Computed values

compound; space group; case; functional; defect formation enthalpy ΔH_f [eV]
Ag5O6I; R-3c, no. 167; neutral O self-interstitial, 24-atom supercell, referenced to the pure elements; PBEsol; 1.3